First-principles data

| formula | space group | case | method | result |
|---|---|---|---|---|
| InZnCuBa | R3m | - | DFT-r2SCAN | density 6.027 g/cm³; mean distance to the nearest neighbour 2.810 Å; lattice constant a 4.556 Å; lattice constant c 17.53 Å; mean distance from the In site to its 6 nearest neighbours 2.679 Å |
| W₃Nb₂Zr | P4/mmm | - | DFT-r2SCAN | density of states within about 0.2 eV of the Fermi level 0.981 states/eV per atom |
| Ta₂O₅ | Cmmm | +1.5% shear deformation between [001] and [100] | DFT-PBEsol | energy relative to the unstrained cell 0.610 meV/atom; shear stress 0.937 GPa |
| LaAuZn2 | R3m | - | DFT-PBEsol | phonon-limited resistivity at 300 K 68.3 μΩ cm |